Simulation summary

dyscrasite (Ag₃Sb) (#25) / PBEsol / density of states within about 0.2 eV of the Fermi level: 0.282 states/eV per atom / mean Fermi velocity: 9.551 10⁵ m/s
InNi₂Sn (#225) / PW91 / density of states within about 0.2 eV of the Fermi level: 0.306 states/eV per atom / mean Fermi velocity: 8.491 10⁵ m/s
GeNbSi₃W (#38), biaxial ε_∥ = +2.4%, (100) plane / PBEsol / density of states within about 0.2 eV of the Fermi level: 0.279 states/eV per atom / energy relative to the unstrained cell: 24.63 meV/atom / mean in-plane stress, positive in tension: 10.91 GPa
Fe₂Mn₂Ni₃Pd (#99), under uniaxial strain of +1.5% in the [001] direction, other dimensions fixed / PBEsol / density of states within about 0.2 eV of the Fermi level: 0.776 states/eV per atom / spin polarisation near the Fermi level: -42.20 % / largest spin moment on one atom: 3.464 μB / energy relative to the unstrained cell: 1.972 meV/atom / uniaxial stress, positive in tension: 3.685 GPa
Pb₂Pd (#139) / LDA / density of states within about 0.2 eV of the Fermi level: 0.579 states/eV per atom / mean Fermi velocity: 8.001 10⁵ m/s
Ag₃AuSn₄ (#10) / r²SCAN+rVV10 / density of states within about 0.2 eV of the Fermi level: 0.340 states/eV per atom
PdPtSi₂ (#11), uniaxial strain ε = -1.5% along [010] / PBEsol (remark: doubtful: the k-mesh, or the interpolation on it, may be too coarse) / density of states within about 0.2 eV of the Fermi level: 0.247 states/eV per atom
B₂InMn₂ (#65), shear strain of +5.4% between the [001] and [100] directions / PBEsol / density of states within about 0.2 eV of the Fermi level: 0.713 states/eV per atom / energy relative to the unstrained cell: 11.85 meV/atom / shear stress: 6.918 GPa
AgGa₂Li (#225) / PBEsol / density of states within about 0.2 eV of the Fermi level: 0.291 states/eV per atom / elastic constant C11: 66.68 GPa / elastic constant C12: 66.93 GPa / elastic constant C44: 41.29 GPa
CoRu (#123) / PBE / density of states within about 0.2 eV of the Fermi level: 1.437 states/eV per atom / mean Fermi velocity: 3.943 10⁵ m/s / spin polarisation near the Fermi level: 6.80 % / largest spin moment on one atom: 0.628 μB
LiMg2Ag (Fm-3m), +1.5% uniaxial strain along [111] / PW91 / density of states within about 0.2 eV of the Fermi level: 0.347 states/eV per atom / mean Fermi velocity: 10.24 10⁵ m/s / energy relative to the unstrained cell: 1.125 meV/atom / uniaxial stress, positive in tension: 1.315 GPa
ThCr2Si2-type Co₂LaP₂ (#139), +3% biaxial strain in (110), no Poisson relaxation / PBE / density of states within about 0.2 eV of the Fermi level: 0.874 states/eV per atom
Cd₄SSe₃ (#123) / rev-vdW-DF2 (remark: doubtful) / density of states within about 0.2 eV of the Fermi level: 0.163 states/eV per atom
ReS₃TeTi (#156) / r²SCAN / density of states within about 0.2 eV of the Fermi level: 0.674 states/eV per atom
Ti2NbRu3 (P4/mmm) / PBE / density of states within about 0.2 eV of the Fermi level: 0.555 states/eV per atom
N₄Sc₃Ti (#221), biaxial ε_∥ = -0.75%, (110) plane / PBE / density of states within about 0.2 eV of the Fermi level: 0.167 states/eV per atom / energy relative to the unstrained cell: 2.030 meV/atom / mean in-plane stress, positive in tension: -3.796 GPa
InPt₅Si (#123) / PBE / density of states within about 0.2 eV of the Fermi level: 0.438 states/eV per atom
MoNi₃Ru₃Ti (#99) / r²SCAN / density of states within about 0.2 eV of the Fermi level: 0.719 states/eV per atom
NiAs-type MoN (P63/mmc), +1.6% biaxial strain in the (11-20) plane / PBE / density of states within about 0.2 eV of the Fermi level: 0.493 states/eV per atom / mean Fermi velocity: 6.694 10⁵ m/s
NbSSe₃W (#156) / GFN1-xTB (tight binding) / density of states within about 0.2 eV of the Fermi level: 0.783 states/eV per atom / shear modulus (Hill average): 13.83 GPa / Young's modulus (Hill average): 38.15 GPa / elastic constant C11: 112.8 GPa / elastic constant C12: 40.36 GPa / elastic constant C13: 18.43 GPa
MgSb₂Sn (#46) / r²SCAN / density of states within about 0.2 eV of the Fermi level: 0.440 states/eV per atom
δ-titanium mononitride, uniaxial strain ε = +0.75% along [111] / rev-vdW-DF2 / density of states within about 0.2 eV of the Fermi level: 0.423 states/eV per atom / mean Fermi velocity: 7.000 10⁵ m/s / energy relative to the unstrained cell: 0.684 meV/atom / uniaxial stress, positive in tension: 3.123 GPa
NiSn (Pm-3m) / r²SCAN / density of states within about 0.2 eV of the Fermi level: 0.517 states/eV per atom / mean Fermi velocity: 6.209 10⁵ m/s / elastic constant C11: 146.8 GPa / elastic constant C12: 110.9 GPa / elastic constant C44: -6.64 GPa
L10 PdZn, uniaxial strain ε = -1% along [100] / PW91 / density of states within about 0.2 eV of the Fermi level: 0.214 states/eV per atom / mean Fermi velocity: 11.29 10⁵ m/s / energy relative to the unstrained cell: 1.107 meV/atom / uniaxial stress, positive in tension: -2.672 GPa
Pb4C3Ge (Amm2), -1% biaxial strain in the (010) plane / rev-vdW-DF2 / density of states within about 0.2 eV of the Fermi level: 0.190 states/eV per atom / energy relative to the unstrained cell: 1.663 meV/atom / mean in-plane stress, positive in tension: -1.165 GPa
Cd₃Y (#225), at a pressure of 3 GPa / LAK / density of states within about 0.2 eV of the Fermi level: 0.284 states/eV per atom / mean Fermi velocity: 9.284 10⁵ m/s
CaTiFe4 (F-43m) / PBE (remark: doubtful) / density of states within about 0.2 eV of the Fermi level: 0.721 states/eV per atom / spin polarisation near the Fermi level: 20.28 % / largest spin moment on one atom: 1.770 μB
As₂BaCoFe (#119), biaxial ε_∥ = +2%, (001) plane / PBE+SOC / density of states within about 0.2 eV of the Fermi level: 0.608 states/eV per atom
AuCoAs2 (P-3m1), +3% biaxial strain in the (10-10) plane / WC / density of states within about 0.2 eV of the Fermi level: 0.724 states/eV per atom / mean Fermi velocity: 3.812 10⁵ m/s / energy relative to the unstrained cell: 13.51 meV/atom / mean in-plane stress, positive in tension: 4.412 GPa
AlGaTi₂ (#47), +2% biaxial strain in (001), no Poisson relaxation / PBE / density of states within about 0.2 eV of the Fermi level: 0.867 states/eV per atom / energy relative to the unstrained cell: 9.134 meV/atom / mean in-plane stress, positive in tension: 5.018 GPa
AgGaOS (#25), -3.6% biaxial strain in (010), no Poisson relaxation / r²SCAN+D3(BJ) / density of states within about 0.2 eV of the Fermi level: 0.067 states/eV per atom
MoW (#146), biaxial ε_∥ = -1.2%, (101̄0) plane / AM05 / density of states within about 0.2 eV of the Fermi level: 0.498 states/eV per atom